With PBEsol, at 300 K with vibrations, we obtain for NpCoB₄ (Pbam) a mean atomic volume at T = 300 K from the PBEsol functional with lattice vibrations of 9.22 Å^3/atom.
With PBEsol, at 300 K with vibrations, we obtain for Zr₆RuSn₂ (P6̄2m) a mean atomic volume at T = 300 K from the PBEsol functional with lattice vibrations of 21.35 Å^3/atom.